Task: estimate the rVV10 result for ordered AuBr$_{0.5}$I$_{0.5}$ [P4$_{2}$cm].
Answer: calculated E$_{g}$ 1.2 eV

Task: estimate the DFT (PBEsol) result for ordered InP$_{0.5}$Sb$_{0.5}$ [P2$_{1}$/m].
Answer: calculated E$_{g}$ 0.0 eV

Task: estimate the HISS+SOC result for a (110)-oriented CaKClBr$_{2}$ surface [Cmcm] (12.1 Å thin film).
Answer: calculated E$_{g}$ 5.7 eV

Task: estimate the HSE06 hybrid DFT result for Zn$_{4}$Pd$_{2}$Pt$_{3}$ [P-3m1].
Answer: calculated E$_{g}$ 0.0 eV

Task: estimate the HSE06 hybrid DFT result for a (11-20)-oriented BiAgSr surface [P6$_{3}$mc] (4.9 Å thin film).
Answer: calculated E$_{g}$ 0.6 eV

Task: estimate the HSE06 hybrid DFT result for the (110) surface of Fe3CoNi [P4mm] (3.5 Å film).
Answer: calculated E$_{g}$ 0.0 eV

Q: What does SCAN give for Sn$_{2}$Pb$_{3}$Se$_{2}$Te$_{3}$ [C2/m]?
A: The calculated E$_{g}$ is 0.2 eV.

Q: What does SOGGA11-X give for Mg6S5Se [R3]?
A: The calculated E$_{g}$ is 6.2 eV.

Q: What does r²SCAN+D3(BJ)-ATM give for the (010) surface of Mg2ZnO3 [Ama2] (7.9 Å film)?
A: The calculated E$_{g}$ is 2.9 eV.

Task: estimate the DFT-LDA result for an atomically thin sheet of YHBrI [P6$_{3}$mc] (N = 2 layers).
Answer: calculated E$_{g}$ 3.1 eV

Task: estimate the HSE06 hybrid DFT result for a (010)-oriented In$_{2}$Sc$_{3}$Se$_{6}$ surface [C2/m] (17.3 Å thin film).
Answer: calculated E$_{g}$ 0.0 eV

Task: estimate the HSE06 hybrid DFT result for VWO$_{4}$ [P-42$_{1}$m].
Answer: calculated E$_{g}$ 0.0 eV